Calculated properties

| Compound | System | Method | Remark | Difference of the Ge 2p binding energy from that of gaseous GeH4 (the solid's counted from the valence band maximum of Ge, and the gas's from the vacuum level) [eV] |
|---|---|---|---|---|
| SiO2 on Ge(001) | mean line of the regular Ge atoms inside the Ge in a stack | PBEsol ΔSCF on HSE06 geometries | one small model of the interface | -7.21 |